## Mn₇OF₁₈ (space group P1̄)
r²SCAN+U+rVV10 results
magnetic moment per atom: 0.00 μB/atom

## bismuth rhodium sulfide BiRh₃S₆ (space group P1̄)
r²SCAN+rVV10 results
magnetic moment per atom: 0.00 μB/atom

## SnSF₂ (space group P4/nmm)
r2SCAN meta-GGA results
magnetic moment per atom: 0.00 μB/atom

## GeV2O7 (space group C2/c)
r2SCAN meta-GGA results
magnetic moment per atom: 0.00 μB/atom

## MnInO₅As (space group Pnma)
r²SCAN+U+rVV10 results
magnetic moment per atom: 0.00 μB/atom

## SnBiSbO₆ (space group P312)
r2SCAN meta-GGA results
magnetic moment per atom: 0.00 μB/atom

## actinium manganese oxide Ac₂Mn₃O₉ (space group I23)
r2SCAN meta-GGA results
magnetic moment per atom: 0.00 μB/atom

## calcium silicide Ca₂Si (space group P4/nmm)
r2SCAN meta-GGA results
magnetic moment per atom: 0.00 μB/atom

## scandium tin nitride Sc₂Sn₃N₄ (space group R3m)
r²SCAN+rVV10 results
magnetic moment per atom: 0.00 μB/atom

## CdSrFr₂At₆ (space group P3̄m1)
r²SCAN+rVV10 results
magnetic moment per atom: 0.00 μB/atom

## neodymium copper oxide NdCu₂O₄ (space group C2/c)
r2SCAN meta-GGA results
remark: 4f moments left out
magnetic moment per atom: 0.00 μB/atom

## Ba2PF (space group P21/c)
r2SCAN meta-GGA results
magnetic moment per atom: 0.00 μB/atom

## intermetallic Fe₂OsAl (space group Pmmm)
r2SCAN meta-GGA results
magnetic moment per atom: 0.00 μB/atom

## intermetallic Ni₂Cu (space group Immm)
r2SCAN meta-GGA results
magnetic moment per atom: 0.42 μB/atom

## strontium nickel carbide SrNi₂C₂ (space group Pbam)
r2SCAN meta-GGA results
magnetic moment per atom: 0.00 μB/atom

## bismuth rhodium oxide BiRhO₃ (space group Fd3̄m)
r2SCAN meta-GGA results
magnetic moment per atom: 0.00 μB/atom

## intermetallic TiW₂Mn (space group F4̄3m)
r2SCAN meta-GGA results
magnetic moment per atom: 0.00 μB/atom

## intermetallic BaHf₅Sn₃ (space group C2/m)
r2SCAN meta-GGA results
magnetic moment per atom: 0.00 μB/atom

## strontium lead selenide SrPb₃Se₄ (space group Pm3̄m)
r²SCAN+rVV10 results
magnetic moment per atom: 0.00 μB/atom

## TiCaSrGeO₆ (space group Pc)
r2SCAN meta-GGA results
magnetic moment per atom: 0.00 μB/atom

## intermetallic Co₃Rh₈Ga₅ (space group Pm3̄m)
r2SCAN meta-GGA results
magnetic moment per atom: 0.52 μB/atom

## ordered Cs₀.₂₅Na₁.₇₅S₅ (space group C2/c)
HSE06 hybrid DFT results
magnetic moment per atom: 0.00 μB/atom

## cesium silver oxide Cs₃AgO (space group P6₃/mmc)
r2SCAN meta-GGA results
magnetic moment per atom: 0.00 μB/atom

## barium lanthanum nickel arsenide Ba₂La₂NiAs₄ (space group Fd3̄m)
r2SCAN meta-GGA results
magnetic moment per atom: 0.00 μB/atom

## vanadium manganese carbide V₃Mn₃C (space group Fd3̄m)
r2SCAN meta-GGA results
magnetic moment per atom: 0.09 μB/atom

## FeScAsTe (space group P3m1)
r2SCAN meta-GGA results
magnetic moment per atom: 0.00 μB/atom

## MoTiLaSrO₆ (space group Pmmm)
r2SCAN meta-GGA results
magnetic moment per atom: 0.00 μB/atom

## Ta₂HfSi₂N₆ (space group R3̄m)
r2SCAN meta-GGA results
magnetic moment per atom: 0.00 μB/atom

## CaVO2 (space group R-3m)
r²SCAN+U results
magnetic moment per atom: 0.00 μB/atom

## zirconium platinum antimonide Zr₂PtSb₄ (space group Cmcm)
r²SCAN+rVV10 results
magnetic moment per atom: 0.00 μB/atom

## cadmium tin antimonide CdSnSb₂ (space group Pmma)
r²SCAN+rVV10 results
magnetic moment per atom: 0.00 μB/atom

## magnesium ruthenium oxide Mg₃RuO₅ (space group C2/c)
r2SCAN meta-GGA results
remark: the magnetic order is undecided
magnetic moment per atom: 0.22 μB/atom